Compound & Space group & Case & Method & Result \\
\hline
FeCoNi intermetallic & I4mm, tetragonal & - & GGA-PBEsol & enthalpy of formation 0.01 eV/atom \\
hcp Cu (0001) & - & 19.1 Å thick film & revPBE & density of states within about 0.2 eV of the Fermi energy 0.340 states/eV per atom \\